Compound, Symmetry, System, Method, Remark, Result
CsRbTe, F-43m, -, r2SCAN+rVV10, -, bulk modulus 13 GPa
VCuTl2Se4, No. 5, -, DD-r2SCANH with spin-orbit coupling, -, calculated band gap 1.46 eV
(212)-oriented ZnCu2Pt surface, No. 123, -, r2SCAN+rVV10, -, surface energy 2.03 J/m²
RbNaCa2I6, P-31m, -, r2SCAN+rVV10, -, bulk modulus 11 GPa
Sn2Hf3B4, No. 187, -, DFT (PBEsol), -, bulk modulus 156 GPa
CsBaCaH3S, P4/nmm, -, DFT (r2SCAN), -, shear modulus 17 GPa; Young's modulus 41 GPa
cotunnite HfO2, -, Cu interstitial defect, "the study of a defect (r2SCAN, against HSE06's band edges)", -, "defect's formation energy in mid-gap, under the growth that favours it 5.61 eV; mid-gap cost of interstitial Cu from its element 5.61 eV"
(112)-oriented Ga2Zr surface, No. 74, -, DFT (r2SCAN), -, work function 4.35 eV
Li2Mo2O7, P-1, -, r2SCAN+rVV10, -, bulk modulus 44 GPa
Sc2CSe, No. 166, -, DFT (r2SCAN), -, magnetic moment 0.00 μB per atom
CuBiI4, No. 91, -, r2SCAN+rVV10, -, formation energy -0.38 eV per atom
Ga2Ca3Te2O12, No. 142, -, DFT (r2SCAN), -, formation energy -2.15 eV per atom
LaMn2AuTe2O12, P-1, (001) surface, the study of adsorption in HSE06 (starting from r2SCAN's structures), -, adsorption energy of H2O by HSE06 -1.08 eV; adsorption energy of NH3 by HSE06 -1.84 eV; adsorption energy of H2O less that of NH3 by HSE06 0.76 eV
Hf6TlNa2N9, No. 162, -, DFT (PBEsol), -, calculated band gap with spin-orbit coupling 1.27 eV
In7GdSe20, No. 1, -, hybrid DFT (HSE06), -, calculated least direct gap 2.02 eV
ScCsTe2, No. 164, -, r2SCAN+rVV10, -, formation energy -1.47 eV per atom
Hf2ULi6N6, No. 162, -, DFT (r2SCAN), -, volume 10.5 Å³ per atom
NaGe30MoTe8Se24, R3m, -, r2SCAN+rVV10, the magnetic order is undecided, magnetic moment 0.05 μB per atom
(101)-oriented chalcopyrite AlLiTe2 surface, -, -, r2SCAN+rVV10, -, surface energy 0.50 J/m²
Cr2TaTiC3, No. 8, -, DFT (PBEsol), -, magnetic moment 0.00 μB per atom
MnNi3O4, No. 139, -, r2SCAN+U, -, largest atomic moment 4.16 μB; magnetisation 0.00 T; lead of parallel spins over the best other order -87 meV per magnetic atom
Co19Ir5, P-6m2, (0001) surface, DFT (r2SCAN), -, adsorption energy of H by r2SCAN -0.61 eV; adsorption energy of S by r2SCAN -1.93 eV; adsorption energy of H less that of S by r2SCAN 1.33 eV
Mo12Mg7Rb2O32, No. 164, -, hybrid DFT (HSE06), -, calculated least direct gap 2.71 eV
(001)-oriented Cu5O5N surface, No. 2, -, r2SCAN+U+rVV10, -, ionization energy 5.10 eV